Task: estimate the HSE06@PBE result for Au1 F6 Li1 (R-3, #148) (-0.8% biaxial strain in the (0001) plane).
Answer: calculated electronic band gap 4.4 eV

Task: estimate the PBEsol result for Mg3ZnS3Se (Pmm2) (-3% biaxial strain in the (001) plane, other dimensions held) (remark: doubtful).
Answer: hole effective mass m_h* harmonically averaged over directions 0.844 mₑ